Computed values

1. methylated amorphous SiO2 (a model of SiOCH), with 2.8 Si-CH3 and 1.4 OH per nm², reaction O-H* + IiPr → O* and (IiPr·H)* (IiPr = 1,3-diisopropylimidazol-2-ylidene), 1.45 nm² cell, gas at 10 Pa: transition-state theory on rev-vdW-DF2//r²SCAN+rVV10 (remark: this method missed its lab check on sticking probabilities; no saddle was found; one patch of a glass that a learned potential made; the slab may have a lower form) log10 of the gross forward rate per site in s⁻¹ at 250 °C, not corrected for the reverse reaction 4.3
2. clean TiN (100) facet, reaction MoO2Cl2 → MoO2Cl* + Cl* at a full inhibitor layer of thiophene (bound by thiophene → C4H3S* + ½ H2; 3.9 per nm²), less one molecule per cell,, 1.78 nm² cell, gas at 10 Pa: transition-state theory on r²SCAN+rVV10 (remark: not checked against measurements; its electronic state is in doubt; the inhibitors move aside, over an unknown barrier; with estimated vibrations) log10 of the gross forward rate per site in s⁻¹ at 400 °C, not corrected for the reverse reaction 4.2
3. clean a-HfO₂ surface, reaction MoO2Cl2 → MoO2Cl* + Cl*, 1.19 nm² cell, gas at 10 Pa: transition-state theory on optB88-vdW//r²SCAN+rVV10 (remark: r2SCAN+rVV10 missed its lab check on sticking probabilities; no saddle was found; one patch of a glass that a learned potential made; the path is probably at a poor site) log10 of the gross forward rate per site in s⁻¹ at 250 °C, not corrected for the reverse reaction 4.2
4. a-Si₃N₄ slab terminated by NH₂ (4.3 nm⁻²) and NH (4.3 nm⁻²), reaction MeSO3H → CH3SO3* + H* (MeSO3H = methanesulfonic acid), 1.16 nm² cell, gas at 10 Pa: transition-state theory on rev-vdW-DF2//r²SCAN+rVV10 (remark: this method missed its lab check on sticking probabilities; its edge-sharing tetrahedra may be unusually reactive; no saddle was found; one patch of a glass that a learned potential made; the slab has a lower form) log10 of the gross forward rate per site in s⁻¹ at 250 °C, not corrected for the reverse reaction 4.4
5. amorphous Al₂O₃ with 7.2 OH/nm², reaction O-H* + IiPr → O* and (IiPr·H)* (IiPr = 1,3-diisopropylimidazol-2-ylidene), 2.22 nm² cell, gas at 10 Pa: transition-state theory on r²SCAN+rVV10 (remark: this method missed its lab check on sticking probabilities; no saddle was found; one patch of a glass that a learned potential made; the path is probably at a poor site; the slab has a lower form) log10 of the gross forward rate per site in s⁻¹ at 250 °C, not corrected for the reverse reaction 4.3
6. bare (110) face of tungsten, reaction ZrCl4 → ZrCl3* + Cl*, 1.13 nm² cell, gas at 10 Pa: transition-state theory on rev-vdW-DF2//r²SCAN+rVV10 (remark: this method missed its lab check on sticking probabilities; no saddle was found; the adsorbed molecule has a nearly broken bond) log10 of the gross forward rate per site in s⁻¹ at 250 °C, not corrected for the reverse reaction 4.2
7. bare Ru(0001), reaction [C4H7O]* + MoO2Cl2 → Cl* + [C4H7O]MoO2Cl* at a full inhibitor layer of butanal (bound by butanal → C4H7O* + ½ H2; 3.8 per nm²), 1.57 nm² cell, gas at 10 Pa: transition-state theory on r²SCAN+rVV10 (remark: not checked against measurements; from a constrained structure, not a true saddle; with estimated vibrations) log10 of the gross forward rate per site in s⁻¹ at 400 °C, not corrected for the reverse reaction 4.2
8. bare Co(0001), reaction MoCl5 → MoCl4* + Cl* at a full inhibitor layer of 3-hexyne (bound by hexyne → C6H9* + ½ H2; 3.4 per nm²), less one molecule per cell,, 1.47 nm² cell, gas at 10 Pa: transition-state theory on rev-vdW-DF2//r²SCAN+rVV10 (remark: not checked against measurements; no saddle was found; the products lie above the transition state; with estimated vibrations) log10 of the gross forward rate per site in s⁻¹ at 400 °C, not corrected for the reverse reaction 4.1
9. bare Mo(110), reaction MoCl5 → MoCl4* + Cl* at a full inhibitor layer of pyrrole (bound by pyrrole → C4H4N* + ½ H2; 4.6 per nm²), less one molecule per cell,, 1.54 nm² cell, gas at 10 Pa: transition-state theory on rev-vdW-DF2//r²SCAN+rVV10 (remark: not checked against measurements; the inhibitors move aside, over an unknown barrier; with estimated vibrations) log10 of the gross forward rate per site in s⁻¹ at 400 °C, not corrected for the reverse reaction 4.1
10. H-terminated Si(100)-(2×1), one H per surface dimer atom, reaction Si-H* + Mo(PhEt)2 → Si-Mo(PhEt)(PhEt·H)* (Mo(PhEt)2 = bis(ethylbenzene)molybdenum), 1.18 nm² cell, gas at 10 Pa: transition-state theory on optB88-vdW//r²SCAN+rVV10 (remark: r2SCAN+rVV10 missed its lab check on sticking probabilities; a lower path may exist; a structure isn't fully relaxed; an electron probably moves on adsorption; crowded by its periodic images; the saddle may be that of another motion) log10 of the gross forward rate per site in s⁻¹ at 250 °C, not corrected for the reverse reaction -6.0
11. amorphous InGaZnO4 with 6.9 OH per nm², reaction MoO2Cl2 → MoO2Cl* + Cl*, 1.16 nm² cell, gas at 10 Pa: transition-state theory on r²SCAN+rVV10 (remark: this method missed its lab check on sticking probabilities; no saddle was found; one patch of a glass that a learned potential made; the adsorbed molecule has a nearly broken bond; the slab has a lower form) log10 of the gross forward rate per site in s⁻¹ at 250 °C, not corrected for the reverse reaction 4.2
12. amorphous WO₃ with 4.1 × 10¹⁴ OH/cm² (model of W native oxide), reaction Hf(NMe2)4 → HfC8H24N4(H2)* (in which the surface's O-H bond parts, with what it took from the surface in brackets; Hf(NMe2)4 = tetrakis(dimethylamido)hafnium), 1.46 nm² cell, gas at 10 Pa: transition-state theory on rev-vdW-DF2//r²SCAN+rVV10 (remark: this method missed its lab check on sticking probabilities; no saddle was found; one patch of a glass that a learned potential made) log10 of the gross forward rate per site in s⁻¹ at 250 °C, not corrected for the reverse reaction 4.1